First-principles data

crystal	symmetry	functional	remark	result
Ni<sub>3</sub>Cu<sub>4</sub>Zn	C2/m	r2SCAN meta-GGA	-	Ni 3d partial density of states at the Fermi level per eV per Ni atom 0.77; Cu 3d partial density of states at the Fermi level per eV per Cu atom 0.10; Zn 3d partial density of states at the Fermi level per eV per Zn atom 0.009
Mg<sub>6</sub>AgSn<sub>5</sub>	Cmmm	r2SCAN meta-GGA	-	volume-normalised absorption cross-section of a small spherical particle in water over 400–700 nm 10 μm²/μm³; volume-normalised absorption cross-section of a small spherical particle in water over 700–1350 nm 1.5 μm²/μm³
YIr<sub>12</sub>B<sub>6</sub>	R-3m	r2SCAN meta-GGA	-	main component V<sub>zz</sub> of the EFG tensor at Y -7.71 ×10²¹ V/m²; EFG asymmetry parameter η at the Y site 0.00; main component V<sub>zz</sub> of the EFG tensor at B -0.58 ×10²¹ V/m²; EFG asymmetry parameter η at the B site 0.88; B NQCC (absolute value) 0.569 MHz; highest B NQR frequency 0.320 MHz
Ni<sub>3</sub>Zn<sub>2</sub>Al<sub>8</sub>	Cmmm	r2SCAN meta-GGA	-	imaginary part of the interband dielectric function at 3 eV 20; imaginary part of the interband dielectric function at 5 eV 8.7
PdRh<sub>2</sub>Se<sub>4</sub>	Fd-3m	HSE06 hybrid DFT	-	calculated bandgap energy 0.00 eV
TlInP<sub>2</sub>S<sub>7</sub>	C2	r²SCAN+rVV10 shifted to the HSE06 gap	-	long-wavelength limit of the optical refractive index n<sub>∞</sub> 2.38; ion-clamped dielectric constant 5.66; n(589 nm) 2.51; Δn (long-wavelength limit) 0.061; birefringence Δn at 589 nm 0.083; reciprocal dispersive power 14
K<sub>2</sub>SnBi	Pbcm	r²SCAN+rVV10	-	N(E<sub>F</sub>) 0.17 per eV per atom
Sr<sub>15</sub>Pd<sub>5</sub>O<sub>24</sub>	C2	r2SCAN meta-GGA	-	hull distance 21 meV per atom; cohesive energy of the solid 4.94 eV atom⁻¹; density 5.79 g/cc
Ca<sub>2</sub>La<sub>3</sub>N<sub>4</sub>	C2/m	r2SCAN meta-GGA	-	shear modulus μ 48.7 GPa; Young's modulus of elasticity 122 GPa; Poisson's coefficient ν 0.25; density 5.13 g/cc; bulk modulus −V(∂P/∂V) 80.8 GPa; elastic anisotropy index Aᵁ 0.16
La<sub>3</sub>In<sub>3</sub>AlGe<sub>2</sub>	P-62m	r2SCAN meta-GGA	-	imaginary part of the interband dielectric function at 0.5 eV 45; imaginary part of the interband dielectric function at 0.75 eV 55; imaginary part of the interband dielectric function at 1 eV 62; imaginary part of the interband dielectric function at 1.25 eV 44; imaginary part of the interband dielectric function at 1.5 eV 31; imaginary part of the interband dielectric function at 2 eV 21
KTl2AsCl6	R-3	r²SCAN+rVV10	-	shortest As–Cl bond length 2.50 angstrom; shortest K–Cl bond length 3.02 angstrom; shortest Tl–Cl bond length 3.21 angstrom
CdAtBr	P2<sub>1</sub>/m	HSE06 hybrid DFT	-	calculated bandgap energy 2.37 eV
MgNiAl	Pnma	r2SCAN meta-GGA	-	N(E<sub>F</sub>) 0.42 per eV per atom
KMgCl<sub>3</sub>·6H<sub>2</sub>O	C2/c	r²SCAN + SOC	-	valence-band spin-splitting energy 0.00 meV; valence-band spin-splitting constant 0.00 eV Å; spin splitting Δ<sub>CB</sub> 0.00 meV; CB spin-splitting coefficient α 0.00 eV Å
Sc3PSe2	Immm	r2SCAN meta-GGA	-	elastic stiffness C11 159 GPa; elastic stiffness C12 33.3 GPa; elastic stiffness C13 67.6 GPa; elastic stiffness C22 223 GPa; elastic stiffness C23 38.5 GPa; elastic stiffness C33 147 GPa
TaNbW	Cmcm	r2SCAN meta-GGA	-	formation energy from the elements -0.05 eV atom⁻¹
SmCuPb	P63/mmc	r2SCAN meta-GGA	-	electron occupation of the 5d subshell per samarium atom 2.1; samarium 5d band centre (filled states only, Fermi level at zero) -2.20 eV; electron occupation of the 3d subshell per copper atom 9.7; copper 3d band centre (filled states only, Fermi level at zero) -3.07 eV; electron occupation of the 6s subshell per lead atom 1.5; lead 6s band centre (filled states only, Fermi level at zero) -9.28 eV
CaV<sub>2</sub>As<sub>2</sub>	I4/mmm	r2SCAN meta-GGA	-	mean Bader atomic volume of calcium 14.2 Å3; mean Bader atomic volume of vanadium 12.6 Å3; mean Bader atomic volume of arsenic 28.0 Å3
Tl<sub>3</sub>NpI<sub>2</sub>Br<sub>6</sub>	C2/m	r²SCAN+U	-	mean Bader atomic volume of thallium 32.0 Å3; mean Bader atomic volume of neptunium 19.7 Å3; mean Bader atomic volume of iodine 54.3 Å3; mean Bader atomic volume of bromine 41.1 Å3
Mn<sub>2</sub>GaC	R-3m	r2SCAN meta-GGA	-	Mn 3d partial density of states at the Fermi level per eV per Mn atom 0.45; Ga 4s partial density of states at the Fermi level per eV per Ga atom 0.007; Ga 4p partial density of states at the Fermi level per eV per Ga atom 0.093; C 2p partial density of states at the Fermi level per eV per C atom 0.027
Bi<sub>4</sub>CoS<sub>7</sub>	C2/m	r2SCAN meta-GGA	-	shear modulus μ 21.1 GPa; Young's modulus of elasticity 53.5 GPa; Poisson's coefficient ν 0.27; density 6.37 g/cc; bulk modulus −V(∂P/∂V) 37.6 GPa; elastic anisotropy index Aᵁ 1.1
RbSn2(AsO4)3	R-3c	r2SCAN meta-GGA	-	shortest As–O bond length 1.67 angstrom; shortest Sn–O bond length 2.03 angstrom; shortest Rb–O bond length 2.91 angstrom
MoPt<sub>2</sub>Cu	P4/mmm	r2SCAN meta-GGA	-	N(E<sub>F</sub>) 0.52 per eV per atom
TbAuIn	P-62m	r2SCAN meta-GGA	-	unscreened plasma energy of the conduction electrons 3.34 eV; smallest principal value of unscreened ħω_p 1.69 eV; lowest plasmon energy 12.54 eV; opaque-surface solar absorptance α<sub>sol</sub> 42 %; daylight transmission at 10 nm thickness 23 %; width of the hyperbolic region 0.32 eV
V<sub>2</sub>ZnAl	P4/mmm	r2SCAN meta-GGA	-	main component V<sub>zz</sub> of the EFG tensor at V 0.23 ×10²¹ V/m²; EFG asymmetry parameter η at the V site 0.00; V NQCC (absolute value) 0.284 MHz; highest V NQR frequency 0.061 MHz; main component V<sub>zz</sub> of the EFG tensor at Zn -5.95 ×10²¹ V/m²; EFG asymmetry parameter η at the Zn site 0.00
RhIrB	P2<sub>1</sub>/m	r2SCAN meta-GGA	-	elastic stiffness C46 -4.6 GPa
Na<sub>2</sub>LaTmTe<sub>4</sub>	P2/m	r²SCAN+rVV10	-	valence-band separation E<sub>v1</sub> − E<sub>v2</sub> 0.00 eV
LaIrGa2	P21/m	r2SCAN meta-GGA	-	mean imaginary dielectric constant ε₂ due to interband transitions at wavelengths of 800 to 2500 nm 37
Na<sub>2</sub>UZrN<sub>4</sub>	P2/m	r²SCAN shifted to the HSE06 gap	-	calculated onset–gap separation (E<sub>onset</sub> − E<sub>gap</sub>) 0.19 eV; absorption threshold for vertical transitions at α = 10 μm⁻¹ 2.99 eV; absorption coefficient at 589 nm from direct transitions 0.00 per μm; limiting efficiency of a 0.5-micrometre-thick solar cell based on the direct absorption spectrum 11.4 %
SrCuAu	P-6m2	r2SCAN meta-GGA	-	imaginary part of the interband dielectric function at 3 eV 8.1; imaginary part of the interband dielectric function at 5 eV 3.5
V<sub>6</sub>CrAl	Pm-3	r2SCAN meta-GGA	-	elastic stiffness C11 290 GPa; elastic stiffness C12 105 GPa; elastic stiffness C44 70.8 GPa
TiIrGa<sub>2</sub>	Cmcm	r2SCAN meta-GGA	metallic, and in good metals electrons carry most of the heat	bulk modulus divided by modulus of rigidity 3.61; longitudinal sound velocity v<sub>L</sub> 4.64 km s⁻¹; speed of sound (transverse waves) 2.09 km s⁻¹; average elastic wave velocity v<sub>m</sub> 2.36 km s⁻¹; Debye temperature T<sub>D</sub> 281 K; minimum phonon thermal conductivity 0.79 W m-1 K-1